Computed values

Task: estimate the BEEF-vdW result for Ti2Ni4ZnAl in P-3m1 (-1.2% uniaxial strain along [1-100]).
Answer: density of states N(E) averaged over approximately E<sub>F</sub> ± 0.2 eV 0.838 states/eV per atom, strain energy 1.030 meV per atom and σ<sub>uniaxial</sub> (tensile > 0) -1.914 GPa

Task: estimate the DFT (LDA) result for HfZrTiSe6 in P312.
Answer: density of states N(E) averaged over approximately E<sub>F</sub> ± 0.2 eV 0.145 states/eV per atom

Task: estimate the optB88-vdW result for tetragonal Sc<sub>4</sub>Sb<sub>2</sub>PTe in P4/mmm.
Answer: density of states N(E) averaged over approximately E<sub>F</sub> ± 0.2 eV 0.300 states/eV per atom

Q: What does r²SCAN+rVV10 give for trigonal W<sub>2</sub>AgTe<sub>4</sub> in P3m1 (on the lattice of Nb2AgTe4)?
A: The density of states N(E) averaged over approximately E<sub>F</sub> ± 0.2 eV is 0.539 states/eV per atom.

Task: estimate the LAK result for cubic Pt<sub>3</sub>Al (+2% biaxial strain in the (111) plane).
Answer: density of states N(E) averaged over approximately E<sub>F</sub> ± 0.2 eV 0.692 states/eV per atom, avg. Fermi velocity v<sub>F</sub> 3.907 10⁵ m/s, strain energy 12.11 meV per atom and average in-plane stress (tensile positive) 6.173 GPa

Q: What does DFT-PBEsol give for tetragonal Sc<sub>4</sub>BiS<sub>3</sub> in I4/mmm (+2% uniaxial strain along [110], other dimensions held)?
A: The density of states N(E) averaged over approximately E<sub>F</sub> ± 0.2 eV is 0.486 states/eV per atom, the strain energy is 3.270 meV per atom and the σ<sub>uniaxial</sub> (tensile > 0) is 2.808 GPa.

Task: estimate the LAK result for trigonal PdAs<sub>2</sub>O<sub>6</sub> in P-31m (+0.5% biaxial strain in the (10-10) plane).
Answer: density of states N(E) averaged over approximately E<sub>F</sub> ± 0.2 eV 0.453 states/eV per atom

Task: estimate the DFT-HSE06 result for cubic Cr<sub>3</sub>Sn in Pm-3n.
Answer: density of states N(E) averaged over approximately E<sub>F</sub> ± 0.2 eV 0.470 states/eV per atom

Q: What does r²SCAN+D3(BJ) give for rhombohedral Cu<sub>6</sub>Sn in R-3m (+2.25% biaxial strain in the (10-10) plane)?
A: The density of states N(E) averaged over approximately E<sub>F</sub> ± 0.2 eV is 0.284 states/eV per atom.

Task: estimate the DFT-r2SCAN result for tetragonal RbSbV<sub>2</sub>O<sub>6</sub> in I-42m (at 6 GPa).
Answer: density of states N(E) averaged over approximately E<sub>F</sub> ± 0.2 eV 0.332 states/eV per atom, spin polarisation of the electronic states near the Fermi level 100 % and maximum site-projected spin moment 1.083 Bohr magnetons

Q: What does DFT-r2SCAN give for CSi4 in I41/amd?
A: The density of states N(E) averaged over approximately E<sub>F</sub> ± 0.2 eV is 0.083 states/eV per atom.

Q: What does DFT-PBEsol give for Hf4Mo3 in R-3m?
A: The density of states N(E) averaged over approximately E<sub>F</sub> ± 0.2 eV is 1.317 states/eV per atom, the isotropic shear modulus μ (Hill approximation) is 32.82 GPa, the VRH Young's modulus is 91.82 GPa, the stiffness matrix element C11 is 210.2 GPa, the stiffness matrix element C12 is 165.9 GPa and the stiffness matrix element C13 is 121.4 GPa.

Task: estimate the DFT-PBEsol result for Y4PAsSb2 in P2/m.
Answer: density of states N(E) averaged over approximately E<sub>F</sub> ± 0.2 eV 0.165 states/eV per atom

Task: estimate the HSE12 result for CuAg4 in Immm.
Answer: density of states N(E) averaged over approximately E<sub>F</sub> ± 0.2 eV 0.208 states/eV per atom

Task: estimate the rev-vdW-DF2 result for monoclinic ZrSnS<sub>4</sub> in C2/m.
Answer: density of states N(E) averaged over approximately E<sub>F</sub> ± 0.2 eV 0.111 states/eV per atom, isotropic shear modulus μ (Hill approximation) 19.92 GPa, VRH Young's modulus 49.98 GPa and isotropic Poisson ratio (VRH) 0.254

Task: estimate the BLYP result for tetragonal Ag<sub>3</sub>In in I4/mmm (+1.6% uniaxial strain along [001], other dimensions held).
Answer: density of states N(E) averaged over approximately E<sub>F</sub> ± 0.2 eV 0.315 states/eV per atom, avg. Fermi velocity v<sub>F</sub> 11.64 10⁵ m/s, strain energy 1.192 meV per atom and σ<sub>uniaxial</sub> (tensile > 0) 1.076 GPa

Task: estimate the DFT-HSE06 result for tetragonal Pt<sub>4</sub>Co<sub>4</sub>Al in I4/mmm.
Answer: density of states N(E) averaged over approximately E<sub>F</sub> ± 0.2 eV 0.346 states/eV per atom, spin polarisation of the electronic states near the Fermi level -41.73 % and maximum site-projected spin moment 2.213 Bohr magnetons

Q: What does MS0 give for V4CrRu in P4/mmm (on the lattice of V4WRu)?
A: The density of states N(E) averaged over approximately E<sub>F</sub> ± 0.2 eV is 0.637 states/eV per atom.

Q: What does DFT (LDA) give for NbPt5Pd2 in I4/mmm (on the lattice of NbPt5Cu2)?
A: The density of states N(E) averaged over approximately E<sub>F</sub> ± 0.2 eV is 0.846 states/eV per atom.

Q: What does DFT-r2SCAN give for VIr in Pm-3m?
A: The density of states N(E) averaged over approximately E<sub>F</sub> ± 0.2 eV is 0.993 states/eV per atom, the avg. Fermi velocity v<sub>F</sub> is 3.751 10⁵ m/s, the spin polarisation of the electronic states near the Fermi level is 83.90 % and the maximum site-projected spin moment is 1.490 Bohr magnetons.

Task: estimate the EV93 result for tetragonal NaMnSb<sub>2</sub> in P4/nmm.
Answer: density of states N(E) averaged over approximately E<sub>F</sub> ± 0.2 eV 0.618 states/eV per atom and maximum site-projected spin moment 3.738 Bohr magnetons

Q: What does v2-sregTM give for hexagonal La<sub>6</sub>CoSn<sub>2</sub> in P-62m (+1.5% biaxial strain in the (0001) plane, other dimensions held)?
A: The density of states N(E) averaged over approximately E<sub>F</sub> ± 0.2 eV is 1.403 states/eV per atom.

Task: estimate the DFT-r2SCAN result for Cu in Im-3m.
Answer: density of states N(E) averaged over approximately E<sub>F</sub> ± 0.2 eV 0.296 states/eV per atom, avg. Fermi velocity v<sub>F</sub> 11.28 10⁵ m/s, stiffness matrix element C11 157.1 GPa, stiffness matrix element C12 164.4 GPa and stiffness matrix element C44 113.2 GPa

Q: What does DFT (LDA) give for trigonal AgNiIn<sub>2</sub> in P3m1 (remark: doubtful: the k-mesh, or the interpolation on it, may be too coarse)?
A: The density of states N(E) averaged over approximately E<sub>F</sub> ± 0.2 eV is 0.527 states/eV per atom and the avg. Fermi velocity v<sub>F</sub> is 5.590 10⁵ m/s.